Q: What does r2SCAN give for Pd₃AuBi (space group P2₁/m, no. 11)?
A: The L* (CIELAB colour) is 81, the CIELAB a* is 0.00, the yellowness (b*) is 8 and the chroma C* is 8.

Task: estimate the r2SCAN result for V₄Ru₃Ir (space group Pmmm, no. 47).
Answer: L* (CIELAB colour) 80, CIELAB a* 3, yellowness (b*) -2 and chroma C* 3

Q: What does r2SCAN give for perovskite CaNiH₃?
A: The L* (CIELAB colour) is 45, the CIELAB a* is 12, the yellowness (b*) is -15 and the chroma C* is 19.

Q: What does r2SCAN give for Ca₂Pt₇CuP₃ (space group I-4m2, no. 119)?
A: The L* (CIELAB colour) is 79, the CIELAB a* is 0.00, the yellowness (b*) is 7 and the chroma C* is 7.

Task: estimate the r2SCAN result for HfTi2Pd (space group P4mm).
Answer: L* (CIELAB colour) 80, CIELAB a* 3, yellowness (b*) 6 and chroma C* 7

Q: What does r2SCAN give for Sc₈CoZn₃ (space group P6₃mc, no. 186)?
A: The L* (CIELAB colour) is 76, the CIELAB a* is 3, the yellowness (b*) is -1 and the chroma C* is 3.

Task: estimate the r2SCAN result for Ca₂Au₂Sn (space group P4/mbm, no. 127).
Answer: L* (CIELAB colour) 81, CIELAB a* 4, yellowness (b*) 6 and chroma C* 7

Task: estimate the r2SCAN result for BaMg2AgSi (space group I4mm).
Answer: L* (CIELAB colour) 80, CIELAB a* -5, yellowness (b*) 2 and chroma C* 5

Q: What does r2SCAN give for VW₂Mo₂ (space group R-3m, no. 166)?
A: The L* (CIELAB colour) is 80, the CIELAB a* is 2, the yellowness (b*) is 1 and the chroma C* is 2.

Q: What does r2SCAN give for Ba₂Cu₂In (space group Cmmm, no. 65)?
A: The L* (CIELAB colour) is 77, the CIELAB a* is 0.00, the yellowness (b*) is 0.00 and the chroma C* is 0.00.

Q: What does r2SCAN give for MgHfIn (space group P6₃/mmc, no. 194)?
A: The L* (CIELAB colour) is 79, the CIELAB a* is -3, the yellowness (b*) is 1 and the chroma C* is 3.

Task: estimate the r2SCAN result for Y₂Cu₃Al (space group Fmmm, no. 69).
Answer: L* (CIELAB colour) 86, CIELAB a* -2, yellowness (b*) 26 and chroma C* 26

Q: What does r2SCAN give for Sr₃Pd₂Au₂Si₄ (space group Immm, no. 71)?
A: The L* (CIELAB colour) is 76, the CIELAB a* is -1, the yellowness (b*) is 9 and the chroma C* is 9.

Q: What does r2SCAN give for BaNi₂Bi₂ (space group C2/m, no. 12)?
A: The L* (CIELAB colour) is 68, the CIELAB a* is 0.00, the yellowness (b*) is 0.00 and the chroma C* is 0.00.

Task: estimate the r2SCAN result for BaIr₂GeP (space group I4mm, no. 107).
Answer: L* (CIELAB colour) 74, CIELAB a* -1, yellowness (b*) 13 and chroma C* 13

Task: estimate the r2SCAN result for HfSnS₂ (space group R-3m, no. 166).
Answer: L* (CIELAB colour) 74, CIELAB a* -1, yellowness (b*) 18 and chroma C* 19

Q: What does r2SCAN give for YPd₁₂Bi₃ (space group P4/mmm, no. 123)?
A: The L* (CIELAB colour) is 83, the CIELAB a* is -1, the yellowness (b*) is 3 and the chroma C* is 3.

Q: What does r2SCAN give for MgNiRhGe (space group F-43m, no. 216)?
A: The L* (CIELAB colour) is 72, the CIELAB a* is -1, the yellowness (b*) is 4 and the chroma C* is 4.

Q: What does r2SCAN give for Sc₂Rh₅Si (space group Pbam, no. 55)?
A: The L* (CIELAB colour) is 78, the CIELAB a* is -1, the yellowness (b*) is -2 and the chroma C* is 3.

Q: What does r2SCAN+rVV10 give for WTe₂ (tungsten ditelluride) (space group C2/m, no. 12)?
A: The L* (CIELAB colour) is 68, the CIELAB a* is -1, the yellowness (b*) is -3 and the chroma C* is 3.

Q: What does r2SCAN give for Ti₄Ge₃Si (space group P2₁/m, no. 11)?
A: The L* (CIELAB colour) is 75, the CIELAB a* is 0.00, the yellowness (b*) is 7 and the chroma C* is 7.

Task: estimate the r2SCAN result for HfZr₃O (space group Pm-3m, no. 221).
Answer: L* (CIELAB colour) 83, CIELAB a* -3, yellowness (b*) 1 and chroma C* 3

Task: estimate the r2SCAN result for ScZr₃Ir₂ (space group Pmc2₁, no. 26).
Answer: L* (CIELAB colour) 74, CIELAB a* 2, yellowness (b*) 3 and chroma C* 3

Q: What does r2SCAN give for FeB (space group I41/amd)?
A: The L* (CIELAB colour) is 75, the CIELAB a* is -1, the yellowness (b*) is 1 and the chroma C* is 1.

Task: estimate the r2SCAN result for LaHf₄N₆ (space group Cmcm, no. 63).
Answer: L* (CIELAB colour) 49, CIELAB a* -2, yellowness (b*) -12 and chroma C* 12

Q: What does r2SCAN give for LaCo₂Zn (space group R-3m, no. 166)?
A: The L* (CIELAB colour) is 80, the CIELAB a* is 1, the yellowness (b*) is 4 and the chroma C* is 4.

Q: What does r2SCAN give for Nb6AlTe (space group Pm-3)?
A: The L* (CIELAB colour) is 79, the CIELAB a* is 2, the yellowness (b*) is -1 and the chroma C* is 2.

Q: What does r2SCAN give for Pd₄Si (space group P4/nbm, no. 125)?
A: The L* (CIELAB colour) is 80, the CIELAB a* is 2, the yellowness (b*) is 6 and the chroma C* is 6.

Task: estimate the r2SCAN result for Fe3Al2Ge (space group P63/mmc).
Answer: L* (CIELAB colour) 77, CIELAB a* -2, yellowness (b*) -1 and chroma C* 2

Q: What does r2SCAN give for Cu₄AuZn₈ (space group I4/mmm, no. 139)?
A: The L* (CIELAB colour) is 90, the CIELAB a* is 0.00, the yellowness (b*) is -1 and the chroma C* is 1.

Q: What does r2SCAN give for Mg₅₄Ag₁₇ (space group Immm, no. 71)?
A: The L* (CIELAB colour) is 93, the CIELAB a* is 0.00, the yellowness (b*) is -1 and the chroma C* is 1.

Q: What does r2SCAN give for Pt₃In₂Ga₂ (space group C2/m, no. 12)?
A: The L* (CIELAB colour) is 80, the CIELAB a* is 1, the yellowness (b*) is 9 and the chroma C* is 9.